RbCdIrH₆ (space group F4̄3m, #216) | N12 | lowest optical phonon frequency at Γ (imaginary shown as negative): -48.10 cm^-1 | average high-frequency dielectric constant: 5.213 | directionally averaged long-wavelength refractive index: 2.283 | optical birefringence (extraordinary minus ordinary): 0.000
Na₂Ga₂OSe₃ (space group C2, #5), -1% strain applied along the [010] axis | r²SCAN | lowest optical phonon frequency at Γ (imaginary shown as negative): 64.42 cm^-1 | average high-frequency dielectric constant: 4.706 | directionally averaged long-wavelength refractive index: 2.169
Sr6ZrO8 (space group Fm-3m), at 2 GPa | GGA-PBEsol | lowest optical phonon frequency at Γ (imaginary shown as negative): 70.51 cm^-1 | isotropic average of the lattice thermal conductivity tensor at 300 K: 5.528 W/(m K) | mean κ_lat of the monoisotopic crystal at T = 300 K: 5.543 W/(m K)
LaAgZn₂ (space group F4̄3m, #216) | GGA-PBEsol | lowest optical phonon frequency at Γ (imaginary shown as negative): 87.20 cm^-1
GeSiS₄ (space group I4̄, #82) | PET-OMAD-S (machine-learned potential) | lowest optical phonon frequency at Γ (imaginary shown as negative): 99.26 cm^-1
BaSc2As2 (space group I4/mmm) | GGA-PBEsol | lowest optical phonon frequency at Γ (imaginary shown as negative): 65.43 cm^-1 | basal-plane ρe-ph at 300 K: 56.53 uOhm cm | ρc (phonon-limited, 300 K): 52.80 uOhm cm | electron-phonon coupling constant λ: 0.343 | 300 K electron mean free path: 3.571 nm
MnCo₂Al (space group Fm3̄m, #225), +2.4% equibiaxial strain in (111), other strain components zero | CHGNet 0.3.0 (machine-learned potential) | lowest optical phonon frequency at Γ (imaginary shown as negative): 125.8 cm^-1
NaLiNb₂S₄ (space group P3̄m1, #164) | PET-OMAD-S (machine-learned potential) | lowest optical phonon frequency at Γ (imaginary shown as negative): 54.77 cm^-1
RbCdP (space group P4/nmm, #129) | GGA-PBEsol | lowest optical phonon frequency at Γ (imaginary shown as negative): 71.50 cm^-1
fluorite-type AuIn₂, +1% equibiaxial strain in (110), other strain components zero | HSE | lowest optical phonon frequency at Γ (imaginary shown as negative): 107.2 cm^-1
Na2MgHfTe4 (space group P2/m) | GGA-PBEsol | lowest optical phonon frequency at Γ (imaginary shown as negative): 32.14 cm^-1
Ga4AsSb3 (space group Amm2) | r²SCAN | lowest optical phonon frequency at Γ (imaginary shown as negative): 46.47 cm^-1 | isotropic average of the lattice thermal conductivity tensor at 300 K: 22.01 W/(m K) | mean κ_lat of the monoisotopic crystal at T = 300 K: 22.44 W/(m K) [expt.: GaAs0.25Sb0.75 (alloy, F-43m): thermal conductivity = 0.058 W/(cm K) (ceramic, 300 K, total, hot pressed)]
MnSeTe (space group P3m1, #156) | rVV10 | lowest optical phonon frequency at Γ (imaginary shown as negative): 105.9 cm^-1
Ag₂SrI₄ (space group C2/m, #12) | r²SCAN | lowest optical phonon frequency at Γ (imaginary shown as negative): 14.67 cm^-1 | average high-frequency dielectric constant: 3.876 | directionally averaged long-wavelength refractive index: 1.969
YZr₃ (space group P4/mmm, #123) | PET-OMat-S (machine-learned potential) | lowest optical phonon frequency at Γ (imaginary shown as negative): 73.61 cm^-1
WRh₂Al (space group P4/mmm, #123) | PET-MAD-S 1.6 (machine-learned potential) | lowest optical phonon frequency at Γ (imaginary shown as negative): 124.0 cm^-1
TaTiSi (space group P6̄2m, #189) | PET-OMat-S (machine-learned potential) | lowest optical phonon frequency at Γ (imaginary shown as negative): 117.4 cm^-1
Zr₄GaSnC₂ (space group P6̄m2, #187) | HSE03 | lowest optical phonon frequency at Γ (imaginary shown as negative): 70.40 cm^-1
CuMoO4-III (space group P-1) | r²SCAN (remark: not the ground state) | lowest optical phonon frequency at Γ (imaginary shown as negative): 105.9 cm^-1
Fe₄TiSi₃ (space group P4/mmm, #123) | HISS | lowest optical phonon frequency at Γ (imaginary shown as negative): 236.0 cm^-1
MgCd₃Se₄ (space group Pmm2, #25) | r²SCAN | lowest optical phonon frequency at Γ (imaginary shown as negative): 39.46 cm^-1 | average high-frequency dielectric constant: 5.776 | directionally averaged long-wavelength refractive index: 2.403
Sr3Ag2Mg2P4 (space group P-3m1), +1% biaxial strain in the (10-10) plane | r²SCAN | lowest optical phonon frequency at Γ (imaginary shown as negative): 54.45 cm^-1
La3YSc4Sb4 (space group I4mm), +5.4% shear strain between [001] and [100] | PET-MAD-S 1.6 (machine-learned potential) | lowest optical phonon frequency at Γ (imaginary shown as negative): 65.95 cm^-1
SiGeO4 (space group P1), at 4 GPa | GGA-PBEsol | lowest optical phonon frequency at Γ (imaginary shown as negative): 78.65 cm^-1